Sr2ZnCd3Ge2Si2 [C2] was studied in SOGGA (remark: doubtful: the cell and its end members may not have kept one structure), where its energy of mixing from SrZn2GeSi and SrCd2GeSi in the I4mm structure equals 11.48 meV/atom.
Sr2Zn3CdGe2Si2 [C2] was studied in r2SCAN+SOC (remark: doubtful: the cell and its end members may not have kept one structure), where its energy of mixing from SrZn2GeSi and SrCd2GeSi in the I4mm structure equals 13.23 meV/atom.